According to PBE0-D3(BJ)/SMD//B3LYP-D4, the aqueous cleavage of the Ge-Si bond of GeH(SiH3)2-SiH3 (a cluster model of SiGe) by NH2O⁻ (3 further explicit waters, etchant at 1 mol/L, an alternative to the lowest path found, direct path with no adduct) (remark: this method missed its lab check; ωB97M-V's barriers for Ge and SiGe are far above those from measured etch rates) has a ΔG‡ at 25 °C (maximum rise in G from the reactants or any prior minimum) of 143.6 kJ mol⁻¹.

According to DLPNO-CCSD(T)/CBS//B3LYP-D4 plus ωB97M-V/SMD solvation, the aqueous SiF3-CH2CH2SiH3 + OH⁻ reaction (Si-C bond broken, SiC or SiCO cluster model) (1 M etchant, 3 more waters treated explicitly, associative channel, distinct from the lowest-lying path found) (remark: this method missed its lab check; rough, as a constrained structure stands in for a saddle) has a ΔG‡ at 25 °C (maximum rise in G from the reactants or any prior minimum) of 154.8 kJ mol⁻¹.

According to PBE0-D3(BJ)/SMD//B3LYP-D4, the aqueous cleavage of the Ge-O bond of Ge(GeH3)3-OH (a cluster model of germanium) by acid hydrolysis with H3O⁺ (3 further explicit waters, etchant at 1 mol/L, associative path) (remark: this method missed its lab check; the vibrations don't confirm a saddle) has a ΔG‡ at 25 °C (maximum rise in G from the reactants or any prior minimum) of 31.9 kJ mol⁻¹ and a log10(k_Eyring/s⁻¹) per bond at 25 °C with 1 mol/L etchant of 7.2.

At the ωB97M-V/SMD//B3LYP-D4 level, silicon oxidation by aqueous H2O2 in the cluster approximation (Si-Si bond of Si(OH)3-Si(SiH3)3) (3 additional explicit water molecules, 1 M etchant, stepwise oxidation, alternative to the lowest pathway found) (remark: this method missed its lab check) shows a ΔG‡ at 25 °C (maximum rise in G from the reactants or any prior minimum) of 94.9 kJ mol⁻¹.

According to PBE0-D3(BJ)/SMD//B3LYP-D4, the aqueous reaction of water with the GeO2 model cluster Ge(OH)3-OGe(OH)3 that breaks the Ge–O bond (associative reaction in pure water with 2 more waters included explicitly, alternative to the lowest route found) (remark: this method missed its lab check) has a ΔG‡ at 25 °C (maximum rise in G from the reactants or any prior minimum) of 54.5 kJ mol⁻¹.

According to r2SCAN-D4/SMD//B3LYP-D4, the aqueous cleavage of the Si-O bond of SiF3-OSiH3 (a cluster model of SiO2) by H3PO4 (4 further explicit waters, etchant at 1 mol/L, an alternative to the lowest path found, associative path) (remark: this method missed its lab check) has a ΔG‡ at 25 °C (maximum rise in G from the reactants or any prior minimum) of 42.9 kJ mol⁻¹.

According to PBE0-D3(BJ)/SMD//B3LYP-D4, the Ge-O bond-breaking step in the wet etch of GeF3-OSi(OH)3 (cluster model of Ge silicate) by aqueous HF with H3O⁺ (3 additional explicit solvent waters, etchant standard state 1 mol/L, etchant pieces together from the start, second alternative route, associative) (remark: this method missed its lab check; rough, as a constrained structure stands in for a saddle) has a ΔG‡ at 25 °C (maximum rise in G from the reactants or any prior minimum) of 32.9 kJ mol⁻¹.

According to ωB97M-V/C-PCM//B3LYP-D4, HF2⁻-induced cleavage of the Si-C bond of SiF3-CH2OH in water (cluster model of an as-deposited or plasma-treated low-k film) (microsolvated by 3 extra waters, 1 mol/L etchant, associative route) (remark: this method missed its lab check) has a ΔG‡ at 25 °C (maximum rise in G from the reactants or any prior minimum) of 106.9 kJ mol⁻¹ and a log10(k_Eyring/s⁻¹) per bond at 25 °C with 1 mol/L etchant of -5.9.

According to ωB97M-V/C-PCM//B3LYP-D4, the NH3-assisted Si-Ge hydrolysis step in aqueous etching of SiGe (modeled by the SiH3-GeH3 cluster) (1 M etchant, 3 more waters treated explicitly, associative channel, distinct from the lowest-lying path found) (remark: this method missed its lab check; ωB97M-V's barriers for Ge and SiGe are far above those from measured etch rates) has a ΔG‡ at 25 °C (maximum rise in G from the reactants or any prior minimum) of 79.2 kJ mol⁻¹.

According to ωB97M-V/C-PCM//B3LYP-D4, Si–N bond cleavage in SiF3-NHCH3 (a cluster model of SiCN) by H3PO4 in aqueous solution (microsolvated by 3 extra waters, 1 mol/L etchant, associative route) (remark: this method missed its lab check; ωB97M-V's Si-N barriers are far below those from measured etch rates) has a ΔG‡ at 25 °C (maximum rise in G from the reactants or any prior minimum) of 66.0 kJ mol⁻¹ and a log10(k_Eyring/s⁻¹) per bond at 25 °C with 1 mol/L etchant of 1.2.

At the r2SCAN-D4/SMD//B3LYP-D4 level, the aqueous oxidation of the Ge-Si bond of Ge(GeH3)(SiH3)(OH)-SiH3 (a cluster model of SiGe) by HO2⁻ (3 further explicit waters, etchant at 1 mol/L, an alternative to the lowest path found, multistep oxidation) (remark: this method missed its lab check; ωB97M-V's barriers for Ge and SiGe are far above those from measured etch rates) shows a ΔG‡ at 25 °C (maximum rise in G from the reactants or any prior minimum) of 20.5 kJ mol⁻¹.

At the ωB97M-V/SMD//B3LYP-D4 level, the aqueous cleavage of the Si-O bond of Si(CH3)F2-OSiH3 (a cluster model of a low-k organosilicate) by acid hydrolysis with H3O⁺ (3 further explicit waters, etchant at 1 mol/L, a second alternative to the lowest path found, associative path) (remark: this method missed its lab check; probably too high, as the hydronium must stay beside the bond) shows a ΔG‡ at 25 °C (maximum rise in G from the reactants or any prior minimum) of 100.4 kJ mol⁻¹.